We ran DFT-PBEsol on C-site S (SC) (site 1 of 3) in Ti₄NbAl₂C₃ (space group R3m, no. 160) (1 in every 12 substituted) and found that its substitution energy is 0.78 eV. When Mo-site vanadium in TiMoCN (space group P3m1, no. 156) (1 in every 9 substituted) is calculated with DFT-r2SCAN (remark: doubtful: the cells may differ in a second way, such as a distortion that only some of them made, so their differences needn't come from the stated change), the substitution energy is -1.13 eV. When Mo-site W (WMo) in TaMoSe₄ (space group P-6m2, no. 187) (-0.75% biaxial strain in the (0001) plane, 1/4 doping) is calculated with PBE+D3(BJ), the substitution energy is 0.35 eV. When As substituting for Si in TiGeSi (space group F222) (1 in 12) is calculated with r2SCAN+SOC (remark: doubtful: it includes the strain energy of another functional's geometry), the substitution energy is -0.17 eV. We ran MACE-MPA-0 (machine-learned potential) on Rb-site Ba (BaRb) in NaCl-type RbH (1 in every 27 substituted) and found that its substitution energy is -0.65 eV. When Ta substituting for Th in ThGa2 (space group P6/mmm) (1 in 8) is calculated with r2SCAN+SOC (remark: doubtful: it includes the strain energy of another functional's geometry), the substitution energy is 3.79 eV. When S-site Br (BrS) (next to 5 Pb and 1 Sn) in Pb₅SnS₃Se₃ (space group P1, no. 1) (1 in every 6 substituted) is calculated with DFT-PBE (remark: doubtful: it includes the strain energy of another functional's geometry), the substitution energy is 0.07 eV. When N-site O (ON) (site 2 of 4) in Si₂GeN₄ (space group P2₁/m, no. 11) (1 in every 16 substituted) is calculated with RPBE (remark: doubtful: it includes the strain energy of another functional's geometry), the substitution energy is -0.02 eV. We ran DFT-PBEsol on Sb-site Sn (SnSb) in Nb₆BiSb (space group Pm-3, no. 200) (1 in every 4 substituted) and found that its substitution energy is 0.39 eV. When P substituting for S (next to 3 Sn) in ZrSn3S8 (space group R-3m) (1 in 16) is calculated with DFT-PBEsol, the substitution energy is 1.96 eV. We ran DFT-PBEsol on Ti-site Nb (NbTi) in BaSrTi₂O₆ (space group Amm2, no. 38) (1 in every 8 substituted) and found that its substitution energy is 0.96 eV. When Al-site Sn (SnAl) in Sc₂GaAlO₆ (space group R3, no. 146) (1 in every 4 substituted) is calculated with DFT-PBEsol, the substitution energy is 5.87 eV. When Al-site Zn (ZnAl) (next to 3 As and 1 P) in GaAl₂P₂As (space group P3m1, no. 156) (1 in every 8 substituted) is calculated with SevenNet-l3i5 (machine-learned potential), the substitution energy is 0.72 eV. When Ba-site K (KBa) in Cs₂BaHfS₄ (space group P-3m1, no. 164) (1 in every 4 substituted) is calculated with WC (remark: doubtful: it includes the strain energy of another functional's geometry), the substitution energy is 3.11 eV. We ran r2SCAN+rVV10 on Ti-site Nb (NbTi) (site 2 of 2) in Ti₂HfCN₂ (space group Imm2, no. 44) (1 in every 10 substituted) (remark: doubtful: it includes the strain energy of another functional's geometry) and found that its substitution energy is 1.22 eV. We ran DFT-r2SCAN on Bi substituting for Te (site 2 of 2) in Zr2SSe2Te (space group P3m1) (1 in 8) (remark: doubtful: it includes the strain energy of another functional's geometry) and found that its substitution energy is 1.49 eV. When Ti-site Hf (HfTi) in Zr₃TiN₄ (space group Pm-3m, no. 221) (1 in every 4 substituted) is calculated with DFT-PBE (remark: doubtful), the substitution energy is -0.40 eV. When substitutional Sn (SnSb) in rhombohedral Sb (1 in every 32 substituted) is calculated with DFT-r2SCAN, the substitution energy is -0.03 eV. We ran DFT-r2SCAN on La-site Zr (ZrLa) in rock salt LaAs (space group Fm-3m, no. 225) (1 in every 27 substituted) (remark: doubtful: it includes the strain energy of another functional's geometry) and found that its substitution energy is 1.36 eV. When Br substituting for S (site 2 of 7) in W4S7Te (space group P3m1) (1 in 21) is calculated with PBE+D3(BJ), the substitution energy is 2.02 eV. When Pb-site Ga (GaPb) in PbNbO₃ (space group Pm-3m, no. 221) (1 in every 8 substituted) is calculated with DFT-r2SCAN (remark: doubtful), the substitution energy is -0.46 eV. When Si-site Ga (GaSi) (next to 1 Hf, 2 Si, 4 Ti and 2 Zr) in HfZrTi₂Si₄ (space group P-1, no. 2) (1 in every 16 substituted) is calculated with PET-OMat-S (machine-learned potential), the substitution energy is 0.46 eV. We ran PET-OMAD-S (machine-learned potential) on Se-site As (AsSe) (next to 1 Hf and 2 Ti) in HfTiS₂Se₂ (space group Pm, no. 6) (1 in every 8 substituted) (remark: doubtful: it includes the strain energy of another functional's geometry) and found that its substitution energy is 1.75 eV. We ran PET-OMat-S (machine-learned potential) on Al substituting for Ge in WGeSi (space group P4/mmm) (1 in 8) and found that its substitution energy is -0.51 eV.